First-principles data

DFT (r2SCAN) run on V3Hg (Pm-3n), no spin finished: mass density = 9.92 g cm⁻³, cohesive energy of the solid = 3.40 eV per atom, total density of states (TDOS) at EF = 1.983 per eV per atom
r2SCAN+rVV10 run on Fe2Si3 (P4/mmm) finished: atomic volume = 11 Å^3/atom
DFT (r2SCAN) run on CuNbS3 (Pnma) finished: formation energy = -0.9 eV per atom
DFT (r2SCAN) run on MnIr (Pnma) finished: formation energy = -0.3 eV per atom
DFT (r2SCAN) run on ordered Sr0.5Ca0.5MnP2 (Amm2) finished: magnetic moment = 0.0 Bohr magnetons per atom
PBEsol+DMFT at 600 K with a fixed double counting run on KBaCo4P4 (Cmmm) finished: magnetic-ion PDOS normalized to the total DOS at the poorer DMFT gap edge (0 when the gap is absent or determined by a wide band) = 0.0 %
PBEsol, fully quasi-harmonic run on Cs6HgBiF2 (Fm-3m) finished: fully quasi-harmonic average linear thermal expansivity at 300 K using the PBEsol functional = 63.8 ×10⁻⁶ K⁻¹
DFT (r2SCAN) run on Sr2FeTiO6 (R-3m) finished: atomic volume = 12 Å^3/atom